## Mo-on-Mo(110) thermal ALD (precursor: Mo(C3H5)(C5H5)(CO)2, first co-reactant: O2, second co-reactant: CH3OH), doses: 10 Pa for 2 s then 100 Pa for 10 s then 100 Pa for 10 s, with 5 s purges
a mean-field microkinetic model on r²SCAN+rVV10//rev-vdW-DF2 (worse than guessing on published processes) results
remark: this model missed its lab check; the precursor already loosens a ligand as it lands; the model has no sink for the precursor's carbon, so any that stays limits growth; saturation is unsure, as dense layers rebuild the surface; no growth of Mo, with solid MoO2 favoured; that may be false, as this functional puts deposition too far uphill
net GPC (Mo, 100 °C): 0.00 atoms/nm²
net GPC (Mo, 300 °C): 0.12 atoms/nm²